DFT results

## β-SnB4O7
DFT-r2SCAN results
largest thickness-shear coupling k²: 9.8 %
maximum e31,f of a clamped film: 1.50 C m⁻²
maximum thin-film energy harvesting figure of merit: 9.7 GPa

## CuFeP2O7 (P1)
r2SCAN+U results
% change in a per 1% change in cell volume: 0.38
per cent change in b-axis length for a unit-cell volume change of 1 per cent: 0.06
axial strain εc (%) at a volume strain of 1%: 0.66